First-principles data

trigonal Bi4GeTe7 (P-3m1) by r2SCAN meta-GGA -> cohesion energy 2.63 eV per atom
rock-salt LiBr (Fm-3m), on the r2SCAN structure by AFQMC -> cohesion energy 3.32 eV per atom; vs measured: cohesive energy = 622.48 kJ/mol (298.15 K, atomisation enthalpy at 298 K)
LBO (lithium triborate) (Pna21) by r2SCAN meta-GGA -> cohesion energy 6.37 eV per atom
α-GeSe (Pnma), on the r2SCAN+rVV10 structure by diffusion Monte Carlo -> cohesion energy 3.40 eV per atom; vs measured: cohesive energy = 3.33 eV per atom (heats of formation)
orthorhombic molybdenum tribromide (MoBr3) (Pmmn) by r2SCAN meta-GGA -> cohesion energy 3.21 eV per atom
monoclinic BaTe4O9 (C2/c) by r2SCAN+rVV10 -> cohesion energy 4.22 eV per atom
monoclinic indium niobate (InNbO4) (P2/c) by r2SCAN meta-GGA -> cohesion energy 5.85 eV per atom
half-Heusler BiPdLa by r2SCAN+rVV10 -> cohesion energy 4.83 eV per atom
calcite-type FeBO3 (R-3c) by r2SCAN+rVV10 -> cohesion energy 6.12 eV per atom
pyrochlore Ta2Sn2O7 by r2SCAN meta-GGA -> cohesion energy 6.21 eV per atom
monoclinic LuCd4O10B3 (Cm) by r2SCAN meta-GGA -> cohesion energy 5.30 eV per atom
KInS2 (C2/c) by r2SCAN meta-GGA -> cohesion energy 3.46 eV per atom